Simulation summary

ordered In0.5Ga1.5Al2N3P [Cm] was studied in DFT-PBEsol (remark: doubtful: the gap is so narrow that the bands may be inverted), where its hole mass (harmonic mean over directions) equals 0.896 m_e.